Ga substituting for Al near the interface of Al2O3 on Al0.25Ga0.75N(0001), 4.8 Å into the amorphous Al2O3 from interface 1, the Ga face, (0001), of Al0.25Ga0.75N against Al2O3, at a site bonded to 4 O | TASK (remark: one site in one model; the same calculation in HSE06 missed its lab check) | effective U for charge state -1 -0.32 eV
crystalline germanium (Fd-3m) doped to 1.4×10²¹ cm⁻³ with substitutional vanadium (3.12 atomic percent), periodic array of neutral dopants, at the undoped r2SCAN lattice, no spin-orbit coupling, conduction band edge taken at L | LAK on r2SCAN geometries (remark: not checked against measurements) | energy of the lowest majority-spin VBM-derived level relative to the undoped VBM -0.264 eV | spectral wt. (lowest VB-edge sublevel, maj. spin) 75 % | shift of the second-lowest majority-spin VBM-derived level upon doping 1.361 eV | VBM spectral weight in the second lowest of its split levels (majority spin) 9 % | shift on doping of the third-lowest level into which the valence band edge splits, majority spin 1.807 eV | third-lowest split VB-edge level spectral weight, majority spin 12 %
Ta (Im-3m), isolated [111] wire in vacuum, 1.97 nm in diameter,, 48 atoms per repeat | RPBE on rescaled r2SCAN geometries | density of states at the Fermi level 1.15 states/(eV atom)
Ir adatom on adsorbate-free, siloxane-terminated α-quartz SiO2(0001), single-adatom limit | transition-state theory on PBEsol with r2SCAN+rVV10's prefactor (remark: the same calculation in r2SCAN+rVV10 missed its lab check on barriers) | per-path rate constant for hopping in the lowest-barrier direction at 25 °C 6.8e-13 s⁻¹ | per-path rate constant for hopping in the lowest-barrier direction at 100 °C 7.2e-08 s⁻¹ | per-path rate constant for hopping in the lowest-barrier direction at 250 °C 0.038 s⁻¹ | per-path rate constant for hopping in the lowest-barrier direction at 400 °C 57 s⁻¹
monoclinic HfO2 (P21/c), Sc on Hf's site next to Y on Hf's site, charge -1, spin 1/2, about C1 symmetry, nucleus: Y with 7 O at 2.18 to 2.37 Å, part of the defect, 3.63 Å from the atom with the most spin | PBEsol on HSE06 geometries (remark: this charge is never the stable one; the isotropic part lacks core polarization) | ⁸⁹Y Fermi contact coupling a_iso 0.99 MHz | anisotropic ⁸⁹Y hyperfine parameter b (A∥ = a + 2b) 0.06 MHz
AlMo3 (Pm-3n), point defect Ag_Al, rich limits set by the pure elements or spontaneous vacancies, ignoring other compounds | optB86b-vdW on r2SCAN geometries (remark: not checked against measurements) | solution energy of Ag under Mo-rich conditions, relative to bulk Ag 1.44 eV | solution energy of Ag under Al-rich conditions, relative to bulk Ag 2.35 eV
reaction Rh(CH2CHCHCH2)(Cp)* → Rh(cyclo[CCHCHCHCH])(CH2CHCHCH2)* + H* on Rh(111) precovered with 5.7 NH per nm², 1.57 nm² cell | RPBE//rev-vdW-DF2 | transition-state energy relative to the gas-phase reactant 2.14 eV | change in apparent activation energy relative to the clean surface, both measured from the gas phase 2.02 eV
hexagonal La2O3, H_i-H_i complex, charge 0, C2h symmetry, local vibrational mode: the highest of 4, mainly a stretch of H-H | DFT-r2SCAN | 1D anharmonic fundamental frequency along this mode 3965 1/cm | anharmonic wavenumber of the first overtone 7660 1/cm | anharmonic v = 0 → 1 transition wavenumber on deuteration of both H sites 2860 1/cm | anharmonic isotopic frequency ratio ν_H/ν_D 1.386 | relative frequency shift due to anharmonicity Δν_anh/ν_harm -6.2 %
clean Co(0001) surface, surface Co atom (bonded to 9 Co, and to N and 2 Si of the adsorbate; level with the adsorbate-free surface's top heavy atom) beside intact adsorbed trisilylamine, coverage 1.19 per nm² | r2SCAN on r2SCAN+rVV10 geometries (remark: at best metastable, as a reacted form is lower) | net Bader charge of the cobalt atom in the ground state 0.17 e | final-state partial charge on Co from Bader analysis, including the charge of the core hole 0.04 e | site-resolved Co spin moment in the electronic ground state 1.88 μ_B | site-resolved Co spin moment after core-hole creation 0.54 μ_B
the aqueous cleavage of the Si-N bond of Si(OSiH3)2(NH2)-NHSiH3 (a cluster model of silicon oxynitride) by water (helped by NH3), 3 further explicit waters, etchant at 1 mol/L, associative path | B3LYP-D4/C-PCM (remark: this method missed its lab check; probably overstates the barrier, as another protonated group would leave first; ωB97M-V's Si-N barriers are far below those from measured etch rates) | free energy rise between the two structures that determine the ωB97M-V barrier (25 °C) 30.7 kJ mol⁻¹
amorphous In-Ga oxide (In:Ga = 1:2), O atom (bonded to 2 In and 1 Ga; to 2 In and 2 Ga without the defect; 2.88 Å from the defect) at interstitial H (charge -1; as a hydroxyl; nearest metals Ga at 2.4 Å, Ga at 2.5 Å, Ga at 2.5 Å, In at 2.9 Å and Ga at 3.2 Å) | HSE06 on r2SCAN geometries (remark: such values missed their lab check; a learned potential made the glass; metals trap two of the electrons, and in HSE06 such forms are almost never as stable as charge +1; the sign means little, as η is near 1) | oxygen-17 quadrupolar coupling C_Q -4.15 MHz
a 6-layer stack of WS2 in AbA BcB CaC AbA CaC AbA stacking, sites lettered from the bottom, anions in capitals | rev-vdW-DF2 with spin-orbit coupling (remark: not checked against measurements) | calculated E_gap 0.9 eV
C_O-H complex near the a-HfO2/a-InGaZnO4 interface, 1.0 Å into the amorphous InGaZnO4 from interface 2 | DFT-r2SCAN (remark: one site in one model; includes a wider rearrangement of the stack; not checked against measurements) | binding energy of H relative to a free H atom (positive if bound), charge state +3 before and after binding 3.42 eV | binding energy of H relative to a free H atom (positive if bound), charge state +2 before and after binding 2.74 eV | binding energy of H relative to a free H atom (positive if bound), charge state +1 before and after binding 3.53 eV
amorphous gallium zinc oxide with an atomic Ga:Zn ratio of 5:1, O atom (neighbours Ga at 1.86 Å (which has 4 O), Ga at 1.87 Å (4 O), Zn at 1.97 Å (4 O); 2.23 Å from the defect) at an O vacancy (charge +2; the missing O was bonded to 2 Ga and 1 Zn; nearest metals Ga at 2.0 Å, Zn at 2.4 Å, Ga at 2.9 Å, Ga at 3.0 Å and Ga at 3.1 Å), 1 eV broadening, energy scale calibrated to ZnO's measured peak | r2SCAN with half a core hole (remark: not checked against measurements; a learned potential made the glass; includes a lasting rearrangement of the glass) | O K-edge XAS cross section at the maximum of the sole peak 1.24 Mb
clean TiN(100) slab, C atom (in C4H10O3P; bonded to 2 H and 2 C; one of 2 alike) of reacted BuPO3H2 (split into C4H10O3P (on Ti) and H (on Ti)), coverage 0.56 per nm² | r2SCAN on r2SCAN+rVV10 geometries (remark: other products may be lower; the hole is probably overscreened in this small cell; a charge-transfer final state, so the main line may lie higher) | final-state partial charge on C from Bader analysis, including the charge of the core hole -1.11 e | Bader electron gain ΔN of the adsorbate in response to core ionization (overestimates the transferred charge) 0.47
Si0.5Ge0.5(100)-(2×1), with one Cl on each dimer atom, etch step (*Ge)2(*SiCl)GeCl → the surface without it + GeCl2(g) (GeCl2 leaving, with its neighbour's Cl), at a site where one Ge atom starts bonded to Cl at 2.16, Ge at 2.44, Ge at 2.45, Si at 2.47 Å, 1.22 nm² cell | HSE06-D3(BJ)//r2SCAN+rVV10 (remark: r2SCAN+rVV10 missed its lab check on desorption; for the first to leave a perfect terrace; one random arrangement of the alloy) | energy change of reaction through to fully separated products 4.97 eV
reaction Mo(CH2CHCH2)Cp(CO)2* → Mo(CH2CHCH2)(CO)2* + (Cp)* on Mo(110) precovered with 4.6 O per nm², 1.75 nm² cell | optB88-vdW//rev-vdW-DF2 (remark: the same calculation in rev-vdW-DF2 missed its lab check on clean surfaces' barriers; the barrier may be too high, as the path starts above the reactants' lowest state; DFT didn't follow the whole path; the clean surface's value is doubtful) | change in apparent activation energy relative to the clean surface, both measured from the gas phase 1.26 eV
reaction AlH3Br* → AlH3* + Br* on Al-terminated D023-ZrAl3(110) | r2SCAN+rVV10//rev-vdW-DF2 (remark: the same calculation in rev-vdW-DF2 missed its lab check) | activation barrier relative to the adsorbed reactant 0.15 eV
nitrogen interstitial close to the amorphous HfO2/amorphous In3GaZn2O8 interface, 0.6 Å into the amorphous In3GaZn2O8 from interface 2, bonded to 2 O at charge +3, bonded to 2 Hf + 1 In + 1 O at charge -1 | DFT-HSE06 (remark: one site in one model; the glass itself may hold the carrier; includes a wider rearrangement of the stack; not converged with the cell's size; this method missed its lab check; includes rebonding) | vertical charge transition level above the VBM of amorphous In3GaZn2O8 (charge +3 → +2) 3.21 eV | lattice relaxation energy following the vertical +3 → +2 transition 1.78 eV | offset ΔQ of the potential energy minima in the configuration coordinate diagram, +3/+2 36.9 amu^½ Å
hydrogenated amorphous SiC with 42 atomic percent hydrogen (simulated as Si40C44H60), reaction Si-H + CH3OH → Si-OCH3 + H2 of one molecule with one Si-H bond, lowest found in a search over such bonds | r2SCAN+rVV10 (remark: this method missed its lab check on reaction energies; the glass is a bond-switching model) | ΔE_rxn (vs. free molecule + empty glass, by-product removed to the gas phase, negative = favourable) -1.08 eV
bare Al(111) surface, ordered monolayer of the sulfonic acid C10H5F17O3S (R-SO3H → RSO3* + ½ H2, R = 1H,1H,2H,2H-perfluorodecyl), 2.42 molecules per nm², 1 per cell | BEEF-vdW on rev-vdW-DF2 geometries (remark: not checked against measurements) | substrate work function before coating 4.29 eV
gaseous WCl5(NCO), name: pentachloro(isocyanato)tungsten | G0W0@ωB97X-D3(BJ)//ωB97X-D3(BJ) (remark: not checked against measurements) | binding energy of occupied level 7, counted from the highest, with levels of like energy grouped 13.9 eV | binding energy of occupied level 8, counted from the highest, with levels of like energy grouped 14.3 eV | binding energy of occupied level 9, counted from the highest, with levels of like energy grouped 14.3 eV | binding energy of occupied level 10, counted from the highest, with levels of like energy grouped 15.1 eV | binding energy of occupied level 11, counted from the highest, with levels of like energy grouped 15.3 eV | binding energy of occupied level 12, counted from the highest, with levels of like energy grouped 16.8 eV
the reaction Ni(CH2CHCH2)2* → Ni(CH2CHCH2)(CH2CHCH)* + H* on Ni/Si-terminated NiSi(111) precovered with 5.2 CH3 per nm², 1.16 nm² cell | harmonic transition-state theory on rev-vdW-DF2 (remark: this method missed its lab check on clean surfaces' barriers; the surface itself rearranges; the layer rearranges into a higher form than its reference, and a lower one may exist; may be too fast, as any rise to the separated fragments isn't counted) | 200 °C forward rate constant, log10(k/s⁻¹) -4.0 | 300 °C forward rate constant, log10(k/s⁻¹) -1.7 | 400 °C forward rate constant, log10(k/s⁻¹) 0.0 | log10(s_r) at 300 °C, with s_r the reactive sticking coefficient without blocking by the layer -14.4
the gas-phase oxidative addition Cu(acac) + NH3 → CuH(acac)(NH2), acac: acetylacetonate | PBE0-D3(BJ)//ωB97X-D3(BJ) (remark: the same calculation in ωB97M-V missed its lab check on activation energies) | activation enthalpy ΔH‡ at 298 K for the triplet pathway from isolated reactants 222.7 kJ mol⁻¹